Calculated properties

orthorhombic In2PCl (Pmn21, No. 31) | PBE | unit-cell parameter a: 4.136 Å | b-axis length: 9.182 Å | c-axis lattice parameter: 5.498 Å | density: 4.710 g/cm^3 | average distance from each atom to its closest neighbor: 2.611 Å